Computed values

| Crystal | System | Functional | Remark | Result |
|---|---|---|---|---|
| Zn substituting for W in amorphous Ru46W28N26 | averaged over sites | RPBE on r2SCAN geometries | not checked against measurements; a learned potential made the glass; other atoms move most in some hops; some hops end in hardly any well; only 2 sites gave a value; sites were chosen for an easy hop of the host's atom | Em (hop into adjacent W vacancy) 0.82 eV |
| Si substituting for W in amorphous W50Si20N30 | averaged over sites | r2SCAN | not checked against measurements; a learned potential made the glass; some hops don't start from their lowest state; sites were chosen for an easy hop of the host's atom | Em (hop into adjacent W vacancy) 0.71 eV |
| B substituting for W in amorphous W64B20N16 | averaged over sites | r2SCAN | not checked against measurements; a learned potential made the glass; sites were chosen for an easy hop of the host's atom | Em (hop into adjacent W vacancy) 0.81 eV |
| Mg substituting for W in amorphous W64B20N16 | averaged over sites | PBEsol on r2SCAN geometries | not checked against measurements; a learned potential made the glass; some hops end in hardly any well; only 2 sites gave a value; sites were chosen for an easy hop of the host's atom | Em (hop into adjacent W vacancy) 0.23 eV; vacancy-hop activation energy relative to W self-diffusion (migration barrier difference minus binding energy) -1.05 eV |